Calculated properties

| Compound | Space group | System | Method | Remark | Result |
|---|---|---|---|---|---|
| VSnS4 | Imma | (110) surface, 9.8 Å film | r2SCAN | - | surface energy γ 0.22 J m-2 |
| BaSr2Cu | R3m | substitutional sodium on the strontium site (Na_Sr) (site 1 of 2), site fraction 1/14 | r2SCAN | - | electronic density of states near the Fermi level (within about 0.4 eV) 0.972 states/eV per atom |
| CaNiO3 | I4/mcm | (100) slab, thickness t = 10.1 Å | vdW-DF2 | - | magnetic moment per atom 0.05 μ_B/atom |
| Ni2CuIn2 | P-3m1 | - | LDA | - | electronic density of states near the Fermi level (within about 0.2 eV) 0.573 states/eV per atom |
| Ba4Bi2S | I4/mmm | - | HSE06 | - | atomic volume 44.8 Å^3/atom |
| Hf3TaAl2C2 | P3m1 | Sc substituting for Hf (site 2 of 3), 1 in 12 | LDA | - | electronic density of states near the Fermi level (within about 0.4 eV) 0.366 states/eV per atom |
| SrCaGe | P4/nmm | substitutional yttrium on the calcium site (Y_Ca), site fraction 1/8 | mTASK | - | largest atomic spin magnetic moment 0.283 Bohr magnetons |
| PtCu3 | Pm-3m | Ti substituting for Pt, 1 in 8 | r²SCAN+SOC | doubtful: it includes the strain energy of another functional's geometry | substitutional energy 0.54 eV |